{"formula": "Sr3InRhO6", "sg": "R-3c", "xc": "r²SCAN", "r2SCAN Eg w/o SOC [eV]": 2.16}
{"formula": "RbCd₂GaO₄", "sg": "I-42m", "xc": "r²SCAN", "r2SCAN Eg w/o SOC [eV]": 1.37}
{"formula": "C15H12Br2O3", "sg": "P-1", "xc": "r²SCAN", "r2SCAN Eg w/o SOC [eV]": 2.95}
{"formula": "cubic caesium tin iodide", "xc": "r²SCAN", "r2SCAN Eg w/o SOC [eV]": 0.29}